{"formula": "Ba4SbTe2Cl", "sg": "I4/mmm", "xc": "r2SCAN meta-GGA", "remark": "doubtful", "electron band mass [m0]": 0.39}
{"formula": "Al2Ga3N4P", "sg": "Cm", "xc": "mBJ", "electron band mass [m0]": 0.26}
{"formula": "AlAgSiTe3Se", "sg": "P1", "xc": "DFT (PBEsol)", "electron band mass [m0]": 0.47}
{"formula": "Sc2NiSiO6", "sg": "R-3", "xc": "DFT (PBEsol)", "remark": "doubtful", "electron band mass [m0]": 4.10}
{"formula": "AlAuYLi", "sg": "F-43m", "xc": "DFT-LDA", "electron band mass [m0]": 0.59}
{"formula": "CdGePSb", "sg": "I212121", "xc": "r2SCAN meta-GGA", "remark": "doubtful: the gap is so narrow that the bands may be inverted", "electron band mass [m0]": 0.03}
{"formula": "Cd2HgS2Se", "sg": "R3m", "xc": "r2SCAN+D3(BJ)-ATM", "electron band mass [m0]": 0.07}
{"formula": "AgMgLiTe2", "sg": "I-4m2", "xc": "DFT-LDA", "electron band mass [m0]": 0.13}
{"formula": "SnHf2S3Se3", "sg": "P3m1", "xc": "r2SCAN meta-GGA", "electron band mass [m0]": 0.48}
{"formula": "ZrBa2Li2Se4S", "sg": "Cm", "xc": "r2SCAN meta-GGA", "electron band mass [m0]": 0.56}
{"formula": "SrLi4As2", "sg": "R-3m", "xc": "DFT (PBEsol)", "electron band mass [m0]": 0.37}
{"formula": "ZrCu2S3", "sg": "C2/m", "xc": "DFT (PBEsol)", "electron band mass [m0]": 0.79}
{"formula": "AlZn2AgS4", "sg": "I-42m", "xc": "DFT-LDA", "electron band mass [m0]": 0.19}
{"formula": "Mg2GeS4", "sg": "I-42m", "xc": "r2SCAN meta-GGA", "electron band mass [m0]": 0.77}
{"formula": "Li2KSb", "sg": "R3m", "xc": "HSE06 hybrid DFT", "electron band mass [m0]": 0.23}
{"formula": "BiBaSbO6", "sg": "P312", "xc": "MN12-L", "electron band mass [m0]": 0.45}
{"formula": "AlInCu2Te4", "sg": "I-42m", "xc": "TASK", "electron band mass [m0]": 0.23}
{"formula": "MgCa2S3", "sg": "P-3m1", "xc": "HLE17", "electron band mass [m0]": 0.58}
{"formula": "CuKO", "sg": "Cmcm", "xc": "r2SCAN+D3(BJ)-ATM", "electron band mass [m0]": 1.04}
{"formula": "Cs2Rb2OBr2", "sg": "I4/mmm", "xc": "r2SCAN meta-GGA", "electron band mass [m0]": 0.43}
{"formula": "BaPbPtO3", "sg": "C2/m", "xc": "HSE06 hybrid DFT", "remark": "doubtful: this method may have relaxed the cell to another structure than the given one", "electron band mass [m0]": 0.54}
{"formula": "Sr2As2O2Te3", "sg": "C2/m", "xc": "r2SCAN+D4", "electron band mass [m0]": 0.32}
{"formula": "InCuSr2O3S", "sg": "P4/nmm", "xc": "LDA+U", "electron band mass [m0]": 0.24}
{"formula": "Cd2InTlF4Cl2", "sg": "I4mm", "xc": "DFT-LDA", "electron band mass [m0]": 0.55}